Computed values

Calculations on ordered In0.25Ga0.75Te0.5Se0.5 (space group P3m1) with PBE+D3(BJ) yield a lattice constant a of 4.006 Å and a unit-cell parameter c of 16.21 Å.

Calculations on Fe2Co (space group Fmmm) with PBEsol yield a lattice constant a of 2.789 Å, a b of 3.967 Å, a unit-cell parameter c of 11.87 Å, a density of 8.627 g/cm³, a mean nearest-neighbor separation of 2.413 Å and a shortest interatomic contact of 2.413 Å.

Calculations on Mn2AuAl (space group Pmmm) with PBEsol yield a lattice constant a of 2.802 Å, a b of 3.704 Å, a unit-cell parameter c of 5.421 Å, a density of 9.855 g/cm³, a mean nearest-neighbor separation of 2.635 Å and a shortest interatomic contact of 2.586 Å.

With PBE+D3(BJ), we obtain for a scandium dopant on a molybdenum site in TiMoSe4 (space group P-6m2) (on 1 of 4 sublattice sites) a lattice constant a of 3.418 Å, a unit-cell parameter c of 12.32 Å, a mean distance between the dopant and its 6 nearest neighbours of 2.634 Å and a volume change per atom of 2.462 %.

With LDA, we obtain for Si substituting for Ga (6-fold site) in Mg2Ga3AlO8 (space group Imm2) (1 in 6) a lattice constant a of 5.781 Å, a b of 5.807 Å, a unit-cell parameter c of 8.097 Å, a mean distance between the dopant and its 6 nearest neighbours of 1.824 Å and a volume change per atom of 0.078 %.

Calculations on ordered Ge0.125Si0.875 (space group Amm2) with PBEsol yield a lattice constant a of 3.871 Å, a b of 7.734 Å and a unit-cell parameter c of 10.92 Å.

Calculations on ordered W0.375Mo0.625 (space group C2/m) with PBEsol yield a lattice constant a of 10.43 Å, a b of 8.882 Å and a unit-cell parameter c of 2.716 Å.

With r2SCAN, we obtain for a germanium dopant on an aluminum site (site 1 of 2) in ordered Ga0.2Al0.8P (space group Cm) (on 1 of 12 sublattice sites) a lattice constant a of 6.706 Å, a b of 19.32 Å, a unit-cell parameter c of 3.890 Å, a mean distance between the dopant and its 4 nearest neighbours of 2.401 Å and a volume change per atom of 0.091 %.